r2SCAN+D3(BJ) predicts that Sn2HfS3Se3 (P3m1) has a lowest zone-center optical phonon frequency (negative if imaginary) of 18.13 cm⁻¹.
DFT-r2SCAN gives rhombohedral ScNiF6 (No. 148) (6 GPa) a lowest zone-center optical phonon frequency (negative if imaginary) of 142.9 cm⁻¹.
DFT-r2SCAN gives trigonal ZrSi4C5 (No. 156) (lattice fixed to that of TiSi4C5) a lowest zone-center optical phonon frequency (negative if imaginary) of -32.49 cm⁻¹, a direction-averaged optical dielectric constant of 9.328 and an isotropically averaged refractive index n(λ → ∞) of 3.054.
AM05 gives monoclinic NaHTe (No. 11) a lowest zone-center optical phonon frequency (negative if imaginary) of 43.06 cm⁻¹.
DFT-HSE06 gives hexagonal ordered Si0.5Sn0.5 (No. 186) a lowest zone-center optical phonon frequency (negative if imaginary) of 38.31 cm⁻¹.
DFT-PBEsol gives full-Heusler FeCo2Ge (+1.6% [111] uniaxial strain, lateral dimensions fixed) a lowest zone-center optical phonon frequency (negative if imaginary) of 197.3 cm⁻¹.
PET-OMAD-S (machine-learned potential) gives monoclinic TaSi4C3Ge2 (No. 8) a lowest zone-center optical phonon frequency (negative if imaginary) of -159.8 cm⁻¹.
DFT-PBEsol predicts that trigonal MgCd2O3 (No. 164) (under biaxial strain of -1.5% in the (0001) plane) has a lowest zone-center optical phonon frequency (negative if imaginary) of 95.79 cm⁻¹, a Tr(κ_L)/3 at 300 K of 6.481 W/m·K, a lattice contribution to the thermal conductivity normal to the c axis at 300 K of 6.830 W/m·K, a κ_L along the c axis at 300 K of 5.784 W/m·K and a directionally averaged lattice thermal conductivity at 300 K without isotope scattering of 6.596 W/m·K.
PET-MAD-S 1.6 (machine-learned potential) predicts that tetragonal Li2BaSbP (No. 107) has a lowest zone-center optical phonon frequency (negative if imaginary) of 90.15 cm⁻¹.
optB88-vdW predicts that cubic ZrRhBi (No. 216) has a lowest zone-center optical phonon frequency (negative if imaginary) of 154.4 cm⁻¹.
DFT-PBEsol predicts that La2FeAlO6 (I4/m) (remark: not the ground state) has a lowest zone-center optical phonon frequency (negative if imaginary) of -72.20 cm⁻¹.
DFT-PBEsol gives triclinic MnSnF6 (No. 2) (remark: not the ground state) a lowest zone-center optical phonon frequency (negative if imaginary) of 73.68 cm⁻¹.